DFT results

HSE06 on r2SCAN+rVV10 geometries run on free-standing (001) slab of polar orthorhombic (Pca21) HfO₂ with 2 cation layers, polar axis along c, 2 H₂O adsorbed on each surface per 26 Å² cell (remark: not checked against measurements; it may have no barrier to the lower form; sensitive to the arrangement of H; only metastable; the k-mesh can miss a band edge) finished: ionization energy I at the face with positive polarization charge = 6.06 eV, IP (P⁻ surface) = 6.49 eV, electron affinity χ of the positively poled surface = 0.72 eV, electron affinity (negative polarization face) = 1.15 eV, computed bandgap energy (counting any surface states) = 5.34 eV
HSE06 ΔSCF on r2SCAN+rVV10 geometries run on amorphous Al₂O₃ surface at a coverage of 7.2 OH per nm², surface O atom (bonded to H and 2 Al, and to Hf of the adsorbate; donating an H bond to O; 1.3 Å below the adsorbate-free surface's top heavy atom) beside intact adsorbed Hf(OtBu)4, θ = 0.45 nm⁻² (remark: its lab check passed, but had no case like this; one small patch, and a learned potential made the glass; the surface is metastable, as it has a lower form; partly dissociated, with a bond stretched by over 18%; a bond of the surface opens) finished: O 1s core ionization energy (relative to the vacuum level of the surface with no adsorbate, calibrated using one experimental peak) = 537.22 eV, O 1s core-level shift with respect to the substrate line = 1.23 eV
rev-vdW-DF2 run on CH₃CH* dissociation into CH₃* and CH* on Ir(100) (remark: this method missed its lab check) finished: intrinsic activation energy of the surface step, from the adsorbed reactant = 1.17 eV
harmonic transition-state theory on rev-vdW-DF2 run on *AlHCl → *AlCl + *H on NiAl(100) (Al-terminated) (remark: this method missed its lab check on barriers) finished: log10(k_1/s⁻¹), forward step, T = 200 °C = 9.6, log10(k_1/s⁻¹), forward step, T = 300 °C = 10.3, log10(k_1/s⁻¹), forward step, T = 400 °C = 10.7, log10 of the backward rate constant in site⁻¹ s⁻¹ at 300 °C and unit coverages = 7.5